Simulation summary

[PET-OMAD-S (machine-learned potential)] IrNiSi2 (Pmm2), +1% (001) biaxial strain: strain energy per atom = 2.577 meV per atom, mean in-plane stress (negative in compression) = 3.272 GPa
[DFT (PBE)] LiAlCl4, two-dimensional crystal: mean in-plane stiffness (2D Young's modulus) = 28.67 N/m
[rSCAN] Ti4Si3Ge (P2/m), uniaxial strain ∥ [001]: +1.6%: density of states within about 0.2 eV of the Fermi energy = 0.486 states/eV per atom
[PBE+D3(BJ)] NbS2 (P-3m1), in the PtS2 lattice: elastic tensor component C13 = 107.1 GPa, elastic tensor component C33 = 180.9 GPa, elastic tensor component C44 = 85.38 GPa
[DFT (PBEsol)] Pb3SnTi2O9 (Pmm2) (remark: doubtful): directional harmonic mean hole mass ⟨1/mh*⟩⁻¹ = 0.538 mₑ
[PBE0@PBE] Na3BrI2 (P-3m1): calculated band gap = 5.04 eV
[DFT (PBEsol)] Li2GaAlO4 (Pc), +2% (001) biaxial strain: longest O–neighbour distance in the first coordination sphere = 2.062 Å, out-of-plane strain normal to (001) = -1.337 %
[PBE+D3(BJ)] ZrSnTe4 (P3m1), -0.8% (0001) biaxial strain: average volume per atom = 30.0 Å³/atom